Calculated properties

Crystal & Symmetry & System & Method & Theoretical band-gap energy [eV] & lab value \\
\hline
beryllium oxide & I4/m & - & r²SCAN50 & 11.7 & BeO (P63mc): band gap = 10.6 eV \\
C54 titanium digermanide & Fddd & -0.5% isotropic strain within the (001) plane & HSE06 & 0.0 & unstrained TiGe2 (Fddd): band gap = 0 eV (metallic, no gap) \\
RbY2InS4 & P-6m2 & - & DD-RSH-CAM & 2.7 & - \\
SnPb5Si2 & I-4 & - & r²SCAN & 0.0 & - \\